r2SCAN+U predicts that KCr2O4 (P21/m) has a density ρ of 3.70 g/cm^3 and a density of states at the Fermi level of 0.438 per eV per atom.
PBEsol gives AcPdIn (P-62m, hexagonal) a density ρ of 9.96 g/cm^3 and a density of states at the Fermi level of 0.77 per eV per atom.
r²SCAN gives Ca2GaO2(BO3) (Ima2, orthorhombic) a density ρ of 4.10 g/cm^3, a decomposition energy ΔEd (compound minus competing phases) of 75 meV per atom and a cohesive energy of the solid of 5.85 eV/atom.
r²SCAN predicts that claudetite As2O3 (P21/c) has a density ρ of 3.83 g/cm^3, a decomposition energy ΔEd (compound minus competing phases) of -116 meV per atom and a cohesive energy of the solid of 4.12 eV/atom. In the lab, As2O3 (P21/c) shows a density of 4020 kg/m³ (monoclinic (claudetite II)) and a cohesive energy of 4.1007 eV per atom (claudetite, 0 K).
r²SCAN predicts that Pt4Ga3Ge5 (P-43m, cubic) has a density ρ of 10.53 g/cm^3, a decomposition energy ΔEd (compound minus competing phases) of 5 meV per atom, a cohesive energy of the solid of 4.66 eV/atom and a density of states at the Fermi level of 0.27 per eV per atom.
r2SCAN+rVV10 predicts that CdGe3Se4 (R-3m, rhombohedral) has a density ρ of 5.41 g/cm^3 and a cohesive energy of the solid of 3.32 eV/atom.
r²SCAN gives Sc3Hf3C5 (C2/m, monoclinic) a density ρ of 7.82 g/cm^3, a decomposition energy ΔEd (compound minus competing phases) of 84 meV per atom, a cohesive energy of the solid of 7.09 eV/atom and a density of states at the Fermi level of 0.09 per eV per atom.
r2SCAN+rVV10 predicts that MgInGaS4 (P4122) has a density ρ of 3.93 g/cm^3, a decomposition energy ΔEd (compound minus competing phases) of 29 meV per atom and a cohesive energy of the solid of 3.87 eV/atom.
r2SCAN+U predicts that Ba2GaV2O9 (P2_1/m, monoclinic) has a density ρ of 4.75 g/cm^3 and a decomposition energy ΔEd (compound minus competing phases) of 79 meV per atom.
r²SCAN predicts that Y2HfS5 (Pbam, orthorhombic) has a density ρ of 5.13 g/cm^3, a decomposition energy ΔEd (compound minus competing phases) of 55 meV per atom and a cohesive energy of the solid of 5.80 eV/atom.
r2SCAN+rVV10 gives InNbO3 (P4mm, tetragonal) a density ρ of 5.83 g/cm^3, a decomposition energy ΔEd (compound minus competing phases) of 165 meV per atom and a cohesive energy of the solid of 5.82 eV/atom.
r²SCAN predicts that MgSe (magnesium selenide) (Pa-3, cubic) has a density ρ of 3.54 g/cm^3, a decomposition energy ΔEd (compound minus competing phases) of 119 meV per atom and a cohesive energy of the solid of 3.48 eV/atom. In the lab, MgSe (phase not stated) shows a density of 4.21 g/cm³ and a cohesive energy of 662 kJ/mol (heats of formation).
r²SCAN gives Sc3Hf11C13 (R3m, rhombohedral) a density ρ of 10.57 g/cm^3, a decomposition energy ΔEd (compound minus competing phases) of 14 meV per atom, a cohesive energy of the solid of 7.69 eV/atom and a density of states at the Fermi level of 0.17 per eV per atom.
r²SCAN gives VCo3Cu (R-3m, rhombohedral) a density ρ of 8.77 g/cm^3, a decomposition energy ΔEd (compound minus competing phases) of 57 meV per atom, a cohesive energy of the solid of 4.55 eV/atom and a density of states at the Fermi level of 0.56 per eV per atom.
r²SCAN predicts that Cu2GaS3 (Fdd2, orthorhombic) has a density ρ of 4.46 g/cm^3, a decomposition energy ΔEd (compound minus competing phases) of -5 meV per atom, a cohesive energy of the solid of 3.83 eV/atom and a density of states at the Fermi level of 0.45 per eV per atom.
r²SCAN gives AgBe2AlS4 (I-4, tetragonal) a density ρ of 3.34 g/cm^3, a decomposition energy ΔEd (compound minus competing phases) of 63 meV per atom and a cohesive energy of the solid of 4.24 eV/atom.
r²SCAN gives Y6ThSe8 (Fm-3m, cubic) a density ρ of 6.09 g/cm^3, a decomposition energy ΔEd (compound minus competing phases) of 41 meV per atom, a cohesive energy of the solid of 5.42 eV/atom and a density of states at the Fermi level of 0.53 per eV per atom.
r²SCAN predicts that Sr8HfIr4Ta3O24 (P-1, triclinic) has a density ρ of 8.42 g/cm^3, a decomposition energy ΔEd (compound minus competing phases) of 12 meV per atom, a cohesive energy of the solid of 6.22 eV/atom and a density of states at the Fermi level of 0.19 per eV per atom.
r²SCAN predicts that Co15Pt5Cu3Ga (P-3m1) has a density ρ of 12.18 g/cm^3, a decomposition energy ΔEd (compound minus competing phases) of 53 meV per atom, a cohesive energy of the solid of 4.84 eV/atom and a density of states at the Fermi level of 0.53 per eV per atom.
r2SCAN+rVV10 predicts that titanite-type CaSi2O5 has a density ρ of 3.67 g/cm^3, a decomposition energy ΔEd (compound minus competing phases) of 34 meV per atom and a cohesive energy of the solid of 6.45 eV/atom.
r²SCAN predicts that Mo4Ni6Ge2C (Pm) (no spin) has a density ρ of 9.41 g/cm^3, a cohesive energy of the solid of 5.11 eV/atom and a density of states at the Fermi level of 0.806 per eV per atom.
r2SCAN+U predicts that ZnV2TeO8 (P21/c) has a density ρ of 4.07 g/cm^3 and a decomposition energy ΔEd (compound minus competing phases) of 72 meV per atom.
r2SCAN+rVV10 predicts that BiRu3O9 (R-3, rhombohedral) has a density ρ of 6.62 g/cm^3, a decomposition energy ΔEd (compound minus competing phases) of 38 meV per atom and a cohesive energy of the solid of 4.83 eV/atom.
r2SCAN+rVV10 predicts that SrBi2O4 (I4/mmm, tetragonal) has a density ρ of 7.76 g/cm^3, a decomposition energy ΔEd (compound minus competing phases) of 73 meV per atom and a cohesive energy of the solid of 4.46 eV/atom. In experiments on SrBi2O4 (C2/m), the density is 7.392 g/cm³ (from XRD lattice parameters).